DFT results

Task: estimate the r²SCAN result for Pb<sub>2</sub>LaNbO<sub>6</sub> (C2/m, monoclinic).
Answer: conduction-band effective mass 0.38 m_e

Q: What does PET-OMAD-S (machine-learned potential) give for CaInBr<sub>3</sub> (R3m, rhombohedral)?
A: The volume is 36.3 Å3/atom.